Calculations on Rb<sub>2</sub>CdF<sub>6</sub> (space group Fm-3m, no. 225) with DFT-HSE06 (remark: doubtful: a missing or small moment may come from starting with too little spin, or none) yield a calculated bandgap energy of 0.00 eV.

Calculations on Lu<sub>2</sub>CuAu (space group Fm-3m, no. 225) with DFT-HSE06 yield a near-Fermi-level density of states (DOS, window half-width ≈ 0.2 eV) of 0.435 states/eV per atom and an avg. Fermi velocity v<sub>F</sub> of 6.221 10⁵ m/s.

With DFT (LDA), we obtain for NaGaPbO<sub>4</sub> (space group I-4, no. 82) (remark: doubtful: it relaxed to a cell whose proportions differ from the given one's by over 8%) a single-crystal elastic constant C44 of 10.72 GPa, a Poisson's ratio (Hill) of 0.388, a polycrystalline longitudinal elastic wave velocity v<sub>l</sub> of 2.949 km s⁻¹, a polycrystalline shear wave velocity of 1.263 km s⁻¹ and a θ<sub>D</sub> from the mean sound velocity of 170.3 K.

Calculations on Mg2Zn3STe4 (space group R3m) (+0.5% biaxial strain in the (11-20) plane) with MACE-MPA-0+D3(BJ) (machine-learned potential) yield a mean atomic volume of 28.4 Å³ per atom.